Calculated properties

gas-phase dissociative ionization e⁻ + P(SMe)3 → P(SMe)2 + SMe⁺ (rearranged) + 2 e⁻ | ωB97M-V//ωB97X-D3(BJ) (remark: not checked against measurements) | thermochemical threshold energy at 0 K 10.48 eV
gas-phase dissociative ionization e⁻ + Si(OMe)3(dmp) → Si(OMe)2(dmp)⁺ + OCH3 + 2 e⁻, dmp: 3-dimethylaminopropyl | PBE0-D3(BJ)//ωB97X-D3(BJ) (remark: not checked against measurements) | thermochemical threshold energy at 0 K 8.48 eV
gas-phase ion-pair formation e⁻ + BCl(NMe2)2 → BCl(NMe2)⁻ + NMe2⁺ (rearranged) + e⁻ | CCSD(T)//ωB97X-D3(BJ) (remark: not checked against measurements) | thermochemical threshold energy at 0 K 9.91 eV
gas-phase dissociative electron attachment e⁻ + PMe2(tBu) → PMe2 + tBu⁻ | ωB97M-V//ωB97X-D3(BJ) (remark: not checked against measurements) | thermochemical threshold energy at 0 K 2.96 eV